Calculated properties

Formula  System  Functional  Remark  Result
an O vacancy with added NH near the interface of amorphous HfO2 on amorphous SiO2  1.2 Å into the amorphous HfO2 from interface 1  r²SCAN  one site in one model; shallow levels aren't counted; the passivant doesn't stay bonded at the defect; includes a wider rearrangement of the stack; a more oxidized form may be more stable; its depth differs with its charge  stable charge with the Fermi level at the VBM of amorphous HfO2 6 e; stable charge with the Fermi level at the CBM of amorphous HfO2 0.00 e
bare Ru(10-10) following fluorine adsorption, 4.4 × 10¹⁴ cm⁻² F added  reaction F(g) → F(surface), 0.92 nm² cell  rev-vdW-DF2//r²SCAN+rVV10  r2SCAN+rVV10 missed its lab check; its electronic state is in doubt; r2SCAN+rVV10's magnetism here may be an artefact  mean reaction energy (from zero up to this coverage) -4.53 eV